Calculated properties

| Crystal | Symmetry | Case | Method | Remark | γ$_{surf}$ [J m⁻²] |
|---|---|---|---|---|---|
| MgZnO2 | Cmmm | (010) surface, 7.9 Å film | PBEsol | doubtful: it includes the strain energy of another functional's geometry | 3.31 |